{"formula": "V2Pt3Se5Te5", "sg": "P1", "case": "neutral Te self-interstitial (Te_i), 30-atom cell, chemical potentials of the pure elements", "xc": "rVV10", "defect formation energy [eV]": 2.79}
{"formula": "HfNiP", "sg": "Pnma", "xc": "AM05", "density of states within about 0.4 eV of the Fermi level [states/eV per atom]": 0.495}